First-principles data

Zn4PSeSBr (space group I-4), (103) surface / r2SCAN / γ_surf: 0.5 J/m^2
NaRhS2(10-17) surface (space group R-3m, rhombohedral) / r2SCAN / γ_surf: 0.7 J/m^2
Na3VO4 (trisodium orthovanadate) (space group Pnma, orthorhombic), (100)-oriented surface / r2SCAN / γ_surf: 0.4 J/m^2
TiW2B4(001) surface (space group Pmma, orthorhombic) / r2SCAN / γ_surf: 2.7 J/m^2
ScNbN(110) surface (space group P4/nmm, tetragonal) / r2SCAN / γ_surf: 1.6 J/m^2
PdB(100) surface (space group Cmcm, orthorhombic) / r2SCAN / γ_surf: 1.2 J/m^2
YZrRe2Os2(021) surface (space group Cmc21, orthorhombic) / r2SCAN / γ_surf: 2.6 J/m^2
Sc3C2 (space group P3m1), (0001) surface / r2SCAN / γ_surf: 1.2 J/m^2
Hf9C6As4(0001) surface (space group P-3m1, trigonal) / PBEsol / γ_surf: 0.2 J/m^2
GaAl2P3(310) surface (space group Cmc21, orthorhombic) / r2SCAN / γ_surf: 0.9 J/m^2
KBaSiTe3(001) surface (space group C2/m, monoclinic) / r2SCAN / γ_surf: 0.2 J/m^2
Mn4ScN5(105) surface (space group Immm, orthorhombic) / r2SCAN / γ_surf: 1.1 J/m^2
BeAl2C2(111) surface (space group P-4m2, tetragonal) / r2SCAN / γ_surf: 2.0 J/m^2
Y2AgSi3(11-21) surface (space group P6/mmm, hexagonal) / r2SCAN / γ_surf: 1.2 J/m^2
CsPb30Se30Br (space group R-3), (4-3-11) surface / r2SCAN / γ_surf: 0.3 J/m^2
V5Al2C3 (space group R-3m), (01-15) surface / r2SCAN / γ_surf: 2.4 J/m^2
Na2CdSe2(211) surface (space group Ibam, orthorhombic) / r2SCAN+rVV10 / γ_surf: 0.4 J/m^2
Ba5Si4O8Cl10(01-19) surface (space group P-3m1, trigonal) / r2SCAN / γ_surf: 0.4 J/m^2
Ni2Pt9CuZn3Al(101) surface (space group Pmmm, orthorhombic) / r2SCAN / γ_surf: 1.6 J/m^2
KLiSiAs2(001) surface (space group Fddd, orthorhombic) / r2SCAN / γ_surf: 0.2 J/m^2
ScInTiO5 (space group Pnma), (201) surface / r2SCAN / γ_surf: 1.1 J/m^2
Rh8CdZn7Sb8 (space group Immm), (100) surface / r2SCAN+rVV10 / γ_surf: 1.2 J/m^2
Tl2MgO4(001) surface (space group P4122, tetragonal) / r2SCAN / γ_surf: 1.0 J/m^2
Ta2PtC(10-10) surface (space group P63/mmc, hexagonal) / r2SCAN / γ_surf: 2.1 J/m^2